Simulation summary

We ran rev-vdW-DF2 on the (001) surface of Ba2Pb (Pnma) (21.2 Å film) and found that its work function is 2.87 eV. We ran r2SCAN+D3(BJ) on the (11-20) surface of Ta3VN4 (P-6m2) (7.2 Å film) (remark: doubtful) and found that its work function is 4.30 eV. We ran GAM on a two-dimensional crystal of HfZr2Se2Te4 (Cm, monoclinic) (1 layer) and found that its work function is 4.63 eV. When a slab cut parallel to the (110) plane of Co2Pt (about 7 Å thick ({100} on the underlying cubic axes), with Ni for the outermost Co) is calculated with HSE06 (remark: doubtful: the cells may be in different spin or electronic states, so their differences needn't come from the stated change), the work function is 4.52 eV. We ran GGA-PBEsol on the (001) surface of AgSnMnTe3 (P21/m) (9.3 Å film) and found that its work function is 4.75 eV. We ran GGA-PBEsol on the TaW4Mo4 (100) surface (I4/mmm, tetragonal) (18.9 Å film) and found that its work function is 4.13 eV. We ran LDA on the WSiC2 (11-20) surface (R3m, rhombohedral) (4.6 Å film) and found that its work function is 4.78 eV. When the BaIrO5 (010) surface (P-1, triclinic) (11.6 Å film) is calculated with vdW-DF-cx, the work function is 4.70 eV. We ran r2SCAN+SOC on the TiIrZnGa (110) surface (F-43m, cubic) (8.6 Å film) and found that its work function is 4.52 eV. We ran PBEsol+SOC on the Li2UN2 (11-20) surface (P-3m1, trigonal) (6.9 Å film) and found that its work function is 2.50 eV. When the gamma-Ni (311) surface (11.5 Å film) is calculated with r²SCAN, the work function is 4.53 eV. Experimentally, Ni (Fm-3m) has a work function of 5.1 eV (approximate). We ran r²SCAN on the SrMgPd2Ga (100) surface (I-4m2, tetragonal) (6.3 Å film) and found that its work function is 3.59 eV. When the BaIrPdIn2 (100) surface (P4/nmm, tetragonal) (4.7 Å film) is calculated with HSEsol+SOC, the work function is 2.74 eV. We ran r2SCAN+rVV10 on a two-dimensional crystal of SiTe (P-3m1, trigonal) (4 layers) and found that its work function is 3.91 eV. We ran vdW-DF-C09 on the Ir (11-20) surface (R-3m, rhombohedral) (10.8 Å film) and found that its work function is 4.88 eV. In experiments on Ir (Fm-3m), the work function is 5.67 eV (one particular crystal face). When the Sc2SnN (11-20) surface (R-3m, rhombohedral) (6.5 Å film) is calculated with optB88-vdW, the work function is 3.40 eV. We ran HSE06 on the Sc6As2S (010) surface (C2/m, monoclinic) (3.7 Å film) and found that its work function is 2.85 eV. We ran v2-sregTM on the (10-11) surface of ScInO (R-3m) (11.8 Å film) and found that its work function is 3.51 eV. When a two-dimensional crystal of ZrSnS2Se2 (C2/m, monoclinic) (1 layer) is calculated with LDA (remark: doubtful), the work function is 6.41 eV. We ran r²SCAN on the (101) surface of Ti2Co2In (P4/mbm) (10.7 Å film) and found that its work function is 3.74 eV. We ran GGA-PBEsol on the BaIrRhB2 (100) surface (I-4m2, tetragonal) (5.8 Å film) and found that its work function is 3.90 eV. We ran GGA-PBEsol on the UAuSn (11-20) surface (P63/mmc, hexagonal) (7.5 Å film) and found that its work function is 3.94 eV. We ran LDA on the Ni3Sn2Sb (100) surface (Cmcm, orthorhombic) (5.9 Å film) and found that its work function is 4.62 eV. When a slab cut parallel to the (010) plane of Rb2NiS2 (about 11 Å thick (on the ordered crystal's own axes), with Te for the outermost S) is calculated with LDA, the work function is 3.85 eV.